First-principles data

compound & case & method & remark & quadrupole coupling C_Q of ¹¹⁵In [MHz] \\
\hline
low-density non-crystalline InGaZnO$_{4}$ (mass density 5.53 g/cm³) & In atom (bonded to 5 O; to 6 O without the defect; 2.58 Å from the defect) at an O vacancy holding one H (charge -1; as H on metal; the missing O was bonded to 2 In, 1 Ga and 1 Zn; nearest metals Zn at 1.9 Å, Ga at 2.0 Å, In at 2.6 Å, In at 2.8 Å and Ga at 3.2 Å) & HSE06 on r2SCAN geometries & such values missed their lab check, which had only other elements; a learned potential made the glass; metals trap two of the electrons, and in HSE06 such forms are almost never as stable as charge +1 & 248 \\